First-principles data

Q: What does r²SCAN give for the (001) facet of FeCr2Te4 in C2/m, No. 12 (terminated by a half-occupied layer of Cr over Te)?
A: The mean surface excess energy per unit area is 0.69 J m-2 and the tensile surface stress averaged over both faces and all in-plane directions is 0.4 N/m.